Crystal & Functional & Remark & Terrace hopping barrier, upper terrace [eV] & Step-edge diffusion barrier (hopping along the step's foot) [eV] & Step-descent barrier by hopping, from the upper step edge [eV] & ESB for a descending hop (descent transition state relative to terrace transition state) [eV] & Interlayer diffusion barrier by the exchange (push-out) mechanism, from the upper step edge [eV] & Step-edge (Ehrlich–Schwoebel) barrier for interlayer exchange, descent saddle minus terrace saddle [eV] \\
\hline
single Mg atom adsorbed at a close-packed step of Cu(100) & RPBE & the same calculation in r2SCAN+rVV10 missed its lab check on barriers & 0.266 & 0.183 & 0.443 & 0.282 & 0.495 & 0.334 \\
single Mg atom adsorbed at a close-packed step of Pt(100) & DFT (PBEsol) & the same calculation in r2SCAN+rVV10 missed its lab check on barriers & 0.750 & 0.454 & 0.922 & 0.285 & 1.228 & 0.592 \\
a single Fe adatom at a B step (with a triangular microfacet) of Au(111) & r2SCAN+rVV10 & this method missed its lab check on barriers & 0.055 & 0.415 & 0.475 & 0.351 & 0.048 & -0.076 \\